Calculated properties

Compound, Symmetry, Functional, Single-crystal elastic constant C33 [GPa], Single-crystal elastic constant C44 [GPa], Poisson's ratio (Voigt–Reuss–Hill average), Longitudinal wave velocity of the polycrystalline aggregate [km/s], Polycrystalline shear wave velocity [km/s], θ_D from the mean sound velocity [K]
Au4SiP, "R-3m, no. 166", HSE, 162.1, 28.58, 0.391, 3.503, 1.482, 189.6